Calculated properties

an N vacancy near the interface of pseudomorphic Al0.5Ga0.5N on GaN(0001), 1.0 Å into the Al0.5Ga0.5N from interface 1, the Ga face, (0001), of GaN against Al0.5Ga0.5N, at a site bonded to 1 Al + 3 Ga | HSE06 (remark: one site in one model; a metastable level; this method missed its lab check) | E_t − E_v (+2/+1), Al₀.₅Ga₀.₅N 0.77 eV | E_CBM(Al₀.₅Ga₀.₅N) − ε(+2/+1) 3.38 eV